* BaCuNbSe4 in I-4: HSE06 theoretical bandgap 2.15 eV
* Cs2KGdCl6 in P21/c: PBE largest atom-resolved magnetic moment 6.88 μB, saturation magnetic polarisation Js 0.22 T, E(lowest non-FM order) − E(FM) 0.0 meV per magnetic atom